Calculated properties

With r2SCAN, we obtain for AlB<sub>3</sub>P<sub>2</sub>Sb<sub>2</sub> (space group Cmm2) (external pressure of 6 GPa) a near-Fermi-level density of states (DOS, window half-width ≈ 0.2 eV) of 0.023 states/eV per atom. With WC, we obtain for PdAg<sub>5</sub> (space group P-62m) a near-Fermi-level density of states (DOS, window half-width ≈ 0.2 eV) of 0.293 states/eV per atom. Calculations on SrMgAl4 (space group P6/mmm) (+2% uniaxial strain along [11-20]) with PBEsol yield a near-Fermi-level density of states (DOS, window half-width ≈ 0.2 eV) of 0.514 states/eV per atom. With HSE06, we obtain for InAl2P2Bi (space group P3m1) (remark: doubtful) a near-Fermi-level density of states (DOS, window half-width ≈ 0.2 eV) of 0.254 states/eV per atom. Calculations on Zn<sub>2</sub>Au<sub>2</sub>LaB (space group P4/mmm) with WC yield a near-Fermi-level density of states (DOS, window half-width ≈ 0.2 eV) of 0.621 states/eV per atom. Calculations on Cu<sub>2</sub>TiMg (space group P4/mmm) with HSE03 yield a near-Fermi-level density of states (DOS, window half-width ≈ 0.2 eV) of 0.456 states/eV per atom, a spin polarisation in the vicinity of the Fermi level of 13.24 % and a largest atomic spin magnetic moment of 0.614 μ_B. With PBEsol, we obtain for hexagonal YSi<sub>2</sub> (+1.6% [0001] uniaxial strain) a near-Fermi-level density of states (DOS, window half-width ≈ 0.2 eV) of 0.578 states/eV per atom, an average v<sub>F</sub> of 6.996 10⁵ m/s and a σ (uniaxial, tension positive) of 1.806 GPa. With r2SCAN, we obtain for ZrWSi<sub>2</sub> (space group P2<sub>1</sub>/m) (lattice parameters set to WTiSi<sub>2</sub> values) a near-Fermi-level density of states (DOS, window half-width ≈ 0.2 eV) of 0.344 states/eV per atom. Calculations on Au3InSnBi (space group #146) (shear strain of +3.6% between the [11-20] and [1-100] directions) with r2SCAN yield a near-Fermi-level density of states (DOS, window half-width ≈ 0.2 eV) of 0.395 states/eV per atom, a strain energy of 0.647 meV/atom and a τ<sub>shear</sub> of 0.256 GPa. Calculations on AgPtTi (space group P4/nmm) with SG4 yield a near-Fermi-level density of states (DOS, window half-width ≈ 0.2 eV) of 0.435 states/eV per atom. With N12, we obtain for Pd<sub>5</sub>Ti<sub>3</sub> (space group P4/mmm) a near-Fermi-level density of states (DOS, window half-width ≈ 0.2 eV) of 0.761 states/eV per atom. Calculations on AlCuTi (space group P4/nmm) (lattice parameters set to VCuAl values) with r²SCAN-L yield a near-Fermi-level density of states (DOS, window half-width ≈ 0.2 eV) of 0.758 states/eV per atom.